First-principles data

Within rSCAN, MgAlCH [P4/mmm, tetragonal] is found to have a density of states within about 0.2 eV of the Fermi energy of 0.071 states/eV per atom.

Within PBE, ordered Mg0.5Zn0.5O [P4/mmm, tetragonal] (-2.4% uniaxial strain along [110]) is found to have a strain energy E_s of 3.410 meV atom⁻¹ and an axial stress under uniaxial loading (tensile positive) of -4.639 GPa.

Within PBE, NbW2IrO8 [Cmmm, orthorhombic] (+3.38% shear strain between [100] and [010]) (remark: doubtful) is found to have a density of states within about 0.4 eV of the Fermi energy of 0.487 states/eV per atom.

CoNi3SiV3 [Pm, monoclinic] was studied in LDA, where its calculated E_gap equals 0.0 eV.

MoFe3B3 [Cmcm, orthorhombic] was studied in PBE, where its heat of formation equals -0.3 eV/atom.

Within r2SCAN, CdCu2O3 [P3m1] is found to have a density of states within about 0.2 eV of the Fermi energy of 0.549 states/eV per atom, a spin polarization near the Fermi level of -84.17 % and a maximum atom-resolved spin moment of 0.618 μB.

GeZrO3 [Amm2, orthorhombic] was studied in PBE, where its average volume per atom equals 14 Å³ per atom.

Within GFN1-xTB (tight binding), GaAlP2 [P3m1] (-3% uniaxial strain along [11-20], other dimensions held) is found to have a strain energy E_s of 8.002 meV atom⁻¹ and an axial stress under uniaxial loading (tensile positive) of -4.056 GPa.

Within PW91, monoclinic HfO2 (+2.4% uniaxial strain along [010]) is found to have a conduction-band effective mass of 1.21 m0.

FeCo2 [P-6m2] (at 8 GPa) was studied in LDA, where its net magnetization equals 0.5 μ_B/atom.

Within PBE, AgAl [R-3m, rhombohedral] (remark: doubtful) is found to have an average electron speed at the Fermi level of 8.521 10⁵ m/s.

Sb3Al3P5As [P3m1, trigonal] was studied in HSE06, where its calculated E_gap equals 0.0 eV.

Within MACE-MPA-0 (machine-learned potential), InAlO3 [Cm, monoclinic] is found to have a bulk modulus B_0 of 89 GPa.

Mn2Ag4GaSn [R-3m] was studied in PET-OMat-S (machine-learned potential), where its heat of formation equals 0.1 eV/atom.

MnCo3 [P4/mmm, tetragonal] was studied in PET-OMat-S (machine-learned potential), where its bulk modulus B_0 equals 148 GPa.

AuO2F6 [P-1, triclinic] (at 4.5 GPa) was studied in r²SCAN+rVV10 (remark: doubtful: the average over energy may be far from the value at the Fermi level itself, and can even change the other way), where its density of states within about 0.2 eV of the Fermi energy equals 0.699 states/eV per atom.

InGa2BN4 [P3m1, trigonal] (at 4 GPa) was studied in r2SCAN, where its (V − V_0)/V_0 equals -2.042 %.

Within PBEsol, CaNi2O4 [I41/a, tetragonal] (+3.6% biaxial strain in the (001) plane) is found to have a maximum atom-resolved spin moment of 0.649 μB, a strain energy E_s of 15.20 meV atom⁻¹ and a mean in-plane normal stress in the tension-positive convention of 6.144 GPa.

Within r2SCAN, Cu2InScO4 [P2/m, monoclinic] (remark: doubtful) is found to have a direction-averaged hole mass m_h (harmonic mean) of 4.084 m0.

Within r2SCAN, Pb2F2ClBr [P4mm, tetragonal] (-1.5% uniaxial strain along [100]) (remark: doubtful) is found to have a direction-averaged hole mass m_h (harmonic mean) of 1.475 m0.

L10 FeNi (-3% uniaxial strain along [110], other dimensions held) was studied in r2SCAN, where its density of states within about 0.2 eV of the Fermi energy equals 0.558 states/eV per atom, its average electron speed at the Fermi level equals 5.489 10⁵ m/s, its spin polarization near the Fermi level equals -52.44 %, its maximum atom-resolved spin moment equals 2.894 μB, its strain energy E_s equals 7.301 meV atom⁻¹ and its axial stress under uniaxial loading (tensile positive) equals -7.877 GPa. Experiment gives unstrained Fe0.5Ni0.5 (alloy, Fm-3m) an ordered moment of 2.54 μB (single crystal, for Fe, 300 K, disordered, neutron scattering).

Cu2MgHfSe4 [P-3m1, trigonal] was studied in PBEsol, where its heat of formation equals -0.5 eV/atom.

HfZrB2 [P4/mmm] (on the lattice of HfZrC2) was studied in PET-MAD-S 1.6 (machine-learned potential), where its bulk modulus B_0 equals 211 GPa.

Within LAK, Na2MgSe2 [Ibam, orthorhombic] is found to have a conduction-band effective mass of 0.25 m0.